K₃Ac₃SnS₈ (R-3m) was studied in r²SCAN+rVV10, where its energy above hull equals 92 meV/atom, its cohesive energy equals 4.62 eV/atom, its density equals 4.16 g/cm³ and its formation energy with spin-orbit coupling equals -1.797 eV/atom.